Computed values

compound  system  functional  minimum bond distance r_min(Ru–Ru) [Å]  longest Ru–Ru bond [Å]  d(Ru–O_ads) [Å]
pristine Ru(0001)  surface Ru atom (bonded to 9 Ru, and to O of the adsorbate; 0.1 Å above the adsorbate-free surface's top heavy atom) beside intact adsorbed SiMe3(OMe), coverage 0.99 per nm²  r2SCAN+rVV10  2.61  2.73  2.33